Cs₂Mg₂SbBi (No. 99) | DFT-PBE (remark: doubtful) | static dielectric constant: 14